Calculated properties

| formula | space group | case | method | remark | result |
|---|---|---|---|---|---|
| m-hafnium(IV) oxide | - | La replacing Hf adjacent to a Cu interstitial, charge +1, spin 1/2, about C1 symmetry, nucleus: O with 1 Cu at 1.91 Å, 2 Hf at 2.14 to 2.15 Å and 1 La at 2.42 Å, 1.91 Å from the atom with the most spin | DD-PBE0 on HSE06 geometries | - | ¹⁷O hyperfine coupling (Axx + Ayy + Azz)/3 -29.0 MHz; electron–nuclear dipolar coupling constant T for ¹⁷O (A∥ = A_iso + 2T) -16.9 MHz; integrated spin magnetization in the atom's Voronoi volume 0.094 electrons |
| sapphire (aluminum(III) oxide) | - | Co interstitial, charge 0, spin 1/2, about C1 symmetry, nucleus: O with 4 Al at 1.89 to 2.00 Å, 2.37 Å from the atom with the most spin | r2SCAN on HSE06 geometries | this charge is never the stable one; in a test radical the isotropic part was over 25% off the all-electron value | ¹⁷O hyperfine coupling (Axx + Ayy + Azz)/3 -28.9 MHz; electron–nuclear dipolar coupling constant T for ¹⁷O (A∥ = A_iso + 2T) -4.45 MHz |
| monoclinic ZrO2 | P21/c | Ca on Zr's site next to Ti on Zr's site, charge -1, spin 1/2, about C1 symmetry, nucleus: O with 3 Zr at 2.05 to 2.18 Å, 2.76 Å from the atom with the most spin | HSE06 | this charge is never the stable one | ¹⁷O hyperfine coupling (Axx + Ayy + Azz)/3 -2.55 MHz; electron–nuclear dipolar coupling constant T for ¹⁷O (A∥ = A_iso + 2T) -2.97 MHz; electric quadrupole interaction constant eQV_zz/h of O-17 -0.64 MHz; quadrupolar asymmetry parameter ηQ 0.63; integrated spin magnetization in the atom's Voronoi volume 0.016 electrons; PAW-sphere p spin population of the atom 0.014 electrons |